Computed values

potassium yttrium copper selenide K2Y4Cu4Se9 [C2/m, No. 12], T = 300 K; r2SCAN meta-GGA; median heat-carrier speed in the most thermally conductive direction 1.6 km s⁻¹; median relaxation time of heat-carrying phonons along the highest-κ direction 8.7 ps
lithium strontium iron fluoride LiSrFeF6 [P2_1/c, No. 14], T = 300 K; r2SCAN+U; κL along a 1.7 W/(m·K); lattice contribution to the b-axis thermal conductivity 1.4 W/(m·K); phonon thermal conductivity parallel to c 1.3 W/(m·K)
indium vanadium telluride In2VTe4 [P-3m1, No. 164]; r2SCAN+rVV10; magnetic moment per atom 0.0 μB per atom
Al3Te3I [Pnma], at 300 K; r2SCAN+rVV10; a-axis lattice thermal conductivity of a single 100 nm grain 0.45 W/(m·K); κL along b in a single 100 nm grain 4.7 W/(m·K); c-axis lattice thermal conductivity of a single 100 nm grain 0.32 W/(m·K)